First-principles data

At the r2SCAN+rVV10 level, Ba3Ga2N4 (Pnna) shows a density of 6.24 g/cm³, an energy above competing phases of -30 meV/atom and a cohesive energy of 4.34 eV/atom. In the lab, it shows a density of 6.148 g/cm³ (orthorhombic, calculated from X-ray cell). According to r2SCAN, orthorhombic TaVO$_{5}$ (Pnma, No. 62) has a density of 4.50 g/cm³, an energy above competing phases of -39 meV/atom and a cohesive energy of 6.67 eV/atom. According to r2SCAN, cubic disodium tungstate has a density of 5.20 g/cm³, an energy above competing phases of -78 meV/atom and a cohesive energy of 5.41 eV/atom. According to r2SCAN+rVV10, tetragonal Tm$_{2}$InTe (P4/mmm, No. 123) has a density of 9.34 g/cm³, an energy above competing phases of 232 meV/atom and a states at Fermi level of 0.57 per eV per atom. According to r2SCAN, zeta-Cu$_{10}$Sb$_{3}$ has a density of 9.00 g/cm³, an energy above competing phases of 86 meV/atom, a cohesive energy of 3.50 eV/atom and a states at Fermi level of 0.21 per eV per atom. At the r2SCAN level, orthorhombic Sc$_{7}$Au$_{2}$Te$_{2}$ (Imm2, No. 44) shows a density of 6.31 g/cm³, an energy above competing phases of 24 meV/atom, a cohesive energy of 4.44 eV/atom and a states at Fermi level of 0.76 per eV per atom. According to r2SCAN, TaFeB3 (Cmcm) has a density of 10.22 g/cm³, an energy above competing phases of 37 meV/atom, a cohesive energy of 6.77 eV/atom and a states at Fermi level of 0.29 per eV per atom. According to r2SCAN+rVV10, tetragonal Ag$_{2}$CdGeTe$_{4}$ (I$\bar{4}$, No. 82) has a density of 5.97 g/cm³, an energy above competing phases of 6 meV/atom and a cohesive energy of 2.89 eV/atom. At the r2SCAN level, Tb3PSe2 (Immm) shows a density of 7.76 g/cm³, an energy above competing phases of 4 meV/atom and a states at Fermi level of 0.35 per eV per atom. At the r2SCAN+rVV10 level, monoclinic Cs$_{15}$SrTa$_{8}$I$_{48}$ (C2, No. 5) shows a density of 5.30 g/cm³, an energy above competing phases of 18 meV/atom, a cohesive energy of 3.22 eV/atom and a states at Fermi level of 0.10 per eV per atom. At the r2SCAN+rVV10 level, orthorhombic La(CN$_{2}$)F (Cmcm, No. 63) shows a density of 5.01 g/cm³, an energy above competing phases of -30 meV/atom and a cohesive energy of 6.43 eV/atom. At the r2SCAN+rVV10 level, monoclinic BiScS$_{3}$ (P2$_{1}$/m, No. 11) shows a density of 4.77 g/cm³ and a cohesive energy of 4.48 eV/atom.